Computed values

Q: What does PBEsol give for SrNiGe₃ (strontium nickel germanide) (I4mm)?
A: The V/N is 18.6 Å^3/atom.

Task: estimate the r2SCAN result for Ge₃Si₂Sn (C222₁).
Answer: bulk modulus B0 73 GPa

Task: estimate the r2SCAN result for neutral gallium on the chromium site in CrGaAl₂ intermetallic (I4/mmm) (supercell of 32 atoms).
Answer: DOS within ~0.4 eV of EF 0.318 states/eV per atom, spin polarization near the Fermi level 3.56 %, cell spin magnetic moment 3.53 μ_B and maximum atom-resolved spin moment 2.864 μ_B

Q: What does LDA give for a lead-for-platinum substitution in fluorite-type PtSn₂ (1 in every 8 substituted) (remark: doubtful)?
A: The DOS within ~0.4 eV of EF is 0.516 states/eV per atom.

Q: What does r2SCAN+rVV10 give for neutral ruthenium on the cobalt site in CrRu₂Co intermetallic (P4/mmm) (supercell of 32 atoms) (remark: doubtful)?
A: The DOS within ~0.4 eV of EF is 0.960 states/eV per atom, the spin polarization near the Fermi level is -20.41 %, the cell spin magnetic moment is 2.34 μ_B and the maximum atom-resolved spin moment is 2.565 μ_B.

Task: estimate the r2SCAN result for the (100) face of ScTa₂Ru intermetallic (Immm) (film thickness 9.5 Å).
Answer: average nearest-neighbor distance ⟨dNN⟩ 2.619 Å, film thickness measured between the outermost atomic centers 8.334 Å and min. internuclear distance 2.535 Å

Task: estimate the PBEsol result for a (110) film of MgIrZn (about 9 Å thick, with Cd for the outermost Mg).
Answer: average nearest-neighbor distance ⟨dNN⟩ 2.564 Å, distance between the outermost atomic planes 7.122 Å and nearest-neighbour separation between a substitutional atom and the host film 2.747 Å

Task: estimate the r2SCAN-L result for an antimony-for-tellurium substitution (site 1 of 3) in NbS₅Te₃W₃ (P3m1) (1 in every 12 substituted) (remark: doubtful: it includes the strain energy of another functional's geometry).
Answer: energy of substitution 1.03 eV

Task: estimate the r2SCAN+rVV10 result for TiSnPtSe₆ (titanium tin platinum selenide) (P312).
Answer: formation energy -0.66 eV per atom

Task: estimate the r2SCAN+rVV10 result for a neutral missing yttrium atom in Y₂Sc₂GaN₅ (yttrium scandium gallium nitride) (R3̄m) (supercell of 30 atoms) (remark: doubtful: the moment doesn't fit the electron count, so bands are partly filled on this k-mesh).
Answer: cell spin magnetic moment 1.976 μ_B and maximum atom-resolved spin moment 0.351 μ_B

Q: What does r2SCAN+SOC give for Se substituting for P in Y8As4P3S (R-3m) (1 in 6)?
A: The DOS within ~0.4 eV of EF is 0.190 states/eV per atom.

Q: What does HSE06 give for A15 AlMo₃?
A: The DOS within ~0.4 eV of EF is 0.355 states/eV per atom.

Task: estimate the HSE06 result for the (110) surface of SrHN (I4mm) (10.6 Å film).
Answer: computed lowest direct band-gap energy E_dir 1.879 eV

Task: estimate the N12 result for the (010) surface of Fe5Si (Cmmm) (5.9 Å film).
Answer: total magnetic moment per atom 1.42 Bohr magnetons per atom

Q: What does r2SCAN give for Hf₃TiN₂ (hafnium titanium nitride) (Amm2)?
A: The lattice constant a is 3.193 Å, the lattice constant b is 7.513 Å and the unit-cell parameter c is 7.272 Å.

Task: estimate the PBE0 result for Li₂CuO₂ (lithium copper oxide) (C2/m).
Answer: computed gap between the highest occupied and lowest unoccupied levels 3.682 eV and maximum atom-resolved spin moment 0.670 μ_B
Experiment gives Li2CuO2 (Immm) an ordered moment of 0.92 μB (for Cu, very low temperature).

Q: What does SOGGA11 give for Nb₆Zr₂VCr₃ intermetallic (Cmmm) (remark: doubtful: it includes the strain energy of another functional's geometry)?
A: The E_mix (ref. Nb₂VCr and Nb₂ZrCr, both P4/mmm) is 26.11 meV atom⁻¹.

Task: estimate the r2SCAN result for an arsenic-for-cobalt substitution in Co₃Si (cobalt silicide) (P6₃/mmc) (1 in every 18 substituted).
Answer: energy of substitution 0.68 eV

Q: What does rVV10 give for a two-dimensional (2D) nanosheet of CrS₅SeTa₂ (Cm) (2 ML)?
A: The cleaving energy is 0.45 J/m².

Q: What does LDA give for the (110) surface of Rh4CoAl5 (P4/mmm) (8.3 Å film) (remark: doubtful: it includes the strain energy of another functional's geometry)?
A: The surface energy is 2.41 J/m².

Task: estimate the SOGGA result for a vanadium-for-aluminum substitution in w-AlN (1 in every 36 substituted).
Answer: cell spin magnetic moment 1.999 μ_B and maximum atom-resolved spin moment 1.740 μ_B

Task: estimate the GW (G0W0 from PBE) result for a neutral O vacancy (next to 2 Al, 1 Ga and 1 Mg) in MgZnGa2Al2O8 (Imm2) (28-atom cell).
Answer: computed largest spacing between adjacent energy levels near the Fermi level 4.039 eV and computed gap between the highest occupied and lowest unoccupied levels 4.039 eV

Task: estimate the r2SCAN+D3(BJ) result for AlInSe5 (Cc).
Answer: CBM effective mass 0.36 mₑ

Q: What does TASK give for a sulfur-for-selenium substitution (site 2 of 2) in NaCrSe₂ (sodium chromium selenide) (R3m) (1 in every 14 substituted)?
A: The cell spin magnetic moment is 21 μ_B and the maximum atom-resolved spin moment is 3.493 μ_B.

Task: estimate the r2SCAN result for PSbSc₂ (C2/m).
Answer: V/N 21.9 Å^3/atom

Q: What does r2SCAN give for the (100) face of TaRh₂Ni intermetallic (I4/mmm) (film thickness 5.8 Å)?
A: The vacuum work function is 4.54 eV.

Q: What does r2SCAN give for CaPdIn (P31m)?
A: The lattice constant a is 7.512 Å and the unit-cell parameter c is 4.150 Å.

Q: What does HLE17 give for the (100) face of HfCu₂Si₂ (hafnium copper silicide) (I4/mmm) (film thickness 3.7 Å)?
A: The DOS within ~0.2 eV of EF is 0.429 states/eV per atom.

Q: What does HSE06+D3(BJ) give for a carbon-for-selenium substitution (3-fold site) in paraguanajuatite (Bi₂Se₃) (dopant: C, 4.76%) (remark: doubtful: the moment doesn't fit the electron count, so bands are partly filled on this k-mesh)?
A: The computed largest spacing between adjacent energy levels near the Fermi level is 0.602 eV, the computed gap between the highest occupied and lowest unoccupied levels is 0.000 eV, the cell spin magnetic moment is 1.75 μ_B and the maximum atom-resolved spin moment is 0.473 μ_B.
Experimentally, undoped Bi2Se3 (rhombohedral, R-3m) has a band gap of 0.3 eV (single crystal).

Task: estimate the MS-PBEl result for a neutral native germanium interstitial in Ir₃PtGe₄ (iridium platinum germanide) (Pm) (relative to the pure elements, supercell of 32 atoms) (remark: doubtful: it includes the strain energy of another functional's geometry).
Answer: formation enthalpy 2.68 eV

Task: estimate the r2SCAN result for the (112̄0) face of CsNiBr₃ (cesium nickel bromide) (P6₃/mmc) (film thickness 11.1 Å).
Answer: surface energy 0.18 J/m²

Task: estimate the PBEsol result for a neutral missing selenium atom (next to 6 La) in CaLa₃Se₄ (calcium lanthanum selenide) (Pm3̄m) (relative to the pure elements, supercell of 32 atoms).
Answer: formation enthalpy 4.67 eV